DFT-r2SCAN gives rhombohedral Ti3Te2Se (R32) a VRH shear modulus G of 68.23 GPa, a modulus of elasticity (Hill average) of 167.4 GPa, a stiffness matrix element C11 of 155.3 GPa, a stiffness matrix element C12 of 55.65 GPa, a stiffness matrix element C13 of 71.43 GPa and a stiffness matrix element C33 of 231.9 GPa.
PET-MAD-S 1.6 (machine-learned potential) predicts that orthorhombic Ag2AlSbSe4 (Cmme) has a VRH shear modulus G of 19.02 GPa, a modulus of elasticity (Hill average) of 51.90 GPa, an isotropic Poisson ratio (VRH) of 0.365, a longitudinal sound velocity vl (polycrystalline) of 3.751 km s⁻¹, a transverse acoustic velocity vT in polycrystalline form of 1.731 km s⁻¹ and an elastic Debye temperature θD of 206.4 K.
SevenNet-l3i5 (machine-learned potential) predicts that NbSnAs (P4/nmm) has a VRH shear modulus G of 34.25 GPa, a modulus of elasticity (Hill average) of 94.33 GPa, a stiffness matrix element C11 of 186.2 GPa, a stiffness matrix element C12 of 155.2 GPa, a stiffness matrix element C13 of 64.10 GPa and a stiffness matrix element C33 of 218.9 GPa.
MACE-MPA-0 (machine-learned potential) gives tetragonal Ti4MnPd3 (P4/mmm) a VRH shear modulus G of 45.65 GPa, a modulus of elasticity (Hill average) of 124.5 GPa, a stiffness matrix element C11 of 203.2 GPa, a stiffness matrix element C12 of 105.8 GPa, a stiffness matrix element C13 of 135.5 GPa and a stiffness matrix element C33 of 215.5 GPa.